Simulation summary

* Pd3Tl (P63/mmc, no. 194): DFT (r2SCAN) shear modulus G 36 GPa, elastic modulus 100 GPa
* Sc7Ga(AsO4)8 (C2/m, no. 12): DFT (r2SCAN) total magnetic moment per atom 0.00 μ_B/atom